First-principles data

rock-salt tin monoarsenide, at a pressure of 1.5 GPa / WC / density of states within about 0.2 eV of the Fermi energy: 0.314 states/eV per atom / mean Fermi velocity ⟨v_F⟩: 15.01 10⁵ m/s
LaRu2Si2 in I4/mmm, no. 139 / optB88-vdW / density of states within about 0.2 eV of the Fermi energy: 0.442 states/eV per atom
PtCoO2 delafossite / DFT (r2SCAN) / density of states within about 0.2 eV of the Fermi energy: 0.131 states/eV per atom
RhIrAl2 in P4/mmm, no. 123, lattice parameters set to RhNiAl2 values / DFT (r2SCAN) / density of states within about 0.2 eV of the Fermi energy: 0.225 states/eV per atom / mean Fermi velocity ⟨v_F⟩: 4.856 10⁵ m/s
VNbCN in R3m / DFT (r2SCAN) / density of states within about 0.2 eV of the Fermi energy: 0.415 states/eV per atom / mean Fermi velocity ⟨v_F⟩: 4.659 10⁵ m/s / orientationally averaged unscreened plasma frequency: 5.109 eV / in-plane Drude plasma frequency: 5.668 eV / c-axis unscreened plasma energy: 3.748 eV / directionally averaged resistivity–mean free path product: 9.562 10⁻¹⁶ Ω m²
TiW2 in P-3m1, no. 164 / DFT (r2SCAN) / density of states within about 0.2 eV of the Fermi energy: 0.984 states/eV per atom / mean Fermi velocity ⟨v_F⟩: 3.747 10⁵ m/s / VRH shear modulus G: 87.69 GPa / polycrystalline Young's modulus (Hill): 234.4 GPa / elastic constant C11: 349.4 GPa / elastic constant C12: 192.5 GPa
titanium(III) nitride in Fm-3m, no. 225, lattice parameters set to TiC values / DFT (PBE) / density of states within about 0.2 eV of the Fermi energy: 0.445 states/eV per atom / mean Fermi velocity ⟨v_F⟩: 6.774 10⁵ m/s
WMo in Cmmm, no. 65 / DFT (PBE) / density of states within about 0.2 eV of the Fermi energy: 0.549 states/eV per atom / mean Fermi velocity ⟨v_F⟩: 7.567 10⁵ m/s
WSiC2 in R3m, no. 160 / LAK / density of states within about 0.2 eV of the Fermi energy: 0.380 states/eV per atom / mean Fermi velocity ⟨v_F⟩: 3.526 10⁵ m/s
face-centered cubic elemental potassium / DFT (r2SCAN) / density of states within about 0.2 eV of the Fermi energy: 0.730 states/eV per atom / mean Fermi velocity ⟨v_F⟩: 8.620 10⁵ m/s / orientationally averaged unscreened plasma frequency: 4.239 eV / directionally averaged resistivity–mean free path product: 22.99 10⁻¹⁶ Ω m²; vs experiment: K (Im-3m): plasma energy = 3.9 eV
B2 PdCu in Pm-3m, no. 221, +1% strain applied along the [110] axis / DFT (r2SCAN) (remark: doubtful) / density of states within about 0.2 eV of the Fermi energy: 0.578 states/eV per atom
scandium(II) hydride in Fm-3m, no. 225, lattice parameters set to TiH2 values / DFT (PBEsol) / density of states within about 0.2 eV of the Fermi energy: 0.189 states/eV per atom / mean Fermi velocity ⟨v_F⟩: 6.541 10⁵ m/s
LaCu2 in P6/mmm, no. 191, +2.4% strain applied along the [0001] axis / DFT (PBE) / density of states within about 0.2 eV of the Fermi energy: 0.601 states/eV per atom / mean Fermi velocity ⟨v_F⟩: 5.469 10⁵ m/s / elastic strain energy: 2.027 meV per atom / uniaxial stress σ (positive in tension): 1.229 GPa
TaWMoN3 in P3m1 / DFT (PBEsol) / density of states within about 0.2 eV of the Fermi energy: 0.448 states/eV per atom / VRH shear modulus G: 185.8 GPa / polycrystalline Young's modulus (Hill): 478.8 GPa / elastic constant C11: 656.9 GPa / elastic constant C12: 186.4 GPa / elastic constant C13: 244.2 GPa
rock-salt scandium monosulphide in Fm-3m, no. 225, at a pressure of 5 GPa / TPSS / density of states within about 0.2 eV of the Fermi energy: 0.488 states/eV per atom / mean Fermi velocity ⟨v_F⟩: 7.752 10⁵ m/s
Hf3ZrN4 in P4/mmm, no. 123 / DFT (LDA) / density of states within about 0.2 eV of the Fermi energy: 0.289 states/eV per atom
LaB6 in Pm-3m / DFT (LDA) / density of states within about 0.2 eV of the Fermi energy: 0.117 states/eV per atom
Ti2CGe MAX phase, -1.5% strain applied along the [0001] axis / RPBE / density of states within about 0.2 eV of the Fermi energy: 0.422 states/eV per atom / elastic strain energy: 2.365 meV per atom / uniaxial stress σ (positive in tension): -3.603 GPa
Ti2RuAl in P4/mmm, no. 123 / DFT (LDA) / density of states within about 0.2 eV of the Fermi energy: 0.941 states/eV per atom / mean Fermi velocity ⟨v_F⟩: 2.300 10⁵ m/s
GaSbBP3 in P3m1, no. 156, lattice parameters set to GaAlBP3 values / LAK / density of states within about 0.2 eV of the Fermi energy: 0.432 states/eV per atom
CsCl-type LaMg / WC / density of states within about 0.2 eV of the Fermi energy: 0.995 states/eV per atom / mean Fermi velocity ⟨v_F⟩: 3.668 10⁵ m/s
RbN2 in I4/mmm, no. 139 / DFT (r2SCAN) / density of states within about 0.2 eV of the Fermi energy: 0.632 states/eV per atom / mean Fermi velocity ⟨v_F⟩: 3.445 10⁵ m/s / orientationally averaged unscreened plasma frequency: 3.459 eV / in-plane Drude plasma frequency: 2.942 eV / c-axis unscreened plasma energy: 4.311 eV / directionally averaged resistivity–mean free path product: 16.67 10⁻¹⁶ Ω m²
D022 titanium trialuminide / DFT (PBE) / density of states within about 0.2 eV of the Fermi energy: 0.430 states/eV per atom / mean Fermi velocity ⟨v_F⟩: 4.653 10⁵ m/s
fcc copper / PBE+D3 / density of states within about 0.2 eV of the Fermi energy: 0.294 states/eV per atom / mean Fermi velocity ⟨v_F⟩: 11.06 10⁵ m/s / orientationally averaged unscreened plasma frequency: 9.154 eV / directionally averaged resistivity–mean free path product: 6.530 10⁻¹⁶ Ω m²; vs experiment: plasma energy = 8.88 eV (Drude fit to measured dielectric function)